Computed values

| Compound | Symmetry | Functional | Average volume per atom [Å³ per atom] |
|---|---|---|---|
| CdSnSbP | I2$_{1}$2$_{1}$2$_{1}$ | r²SCAN+rVV10 | 30 |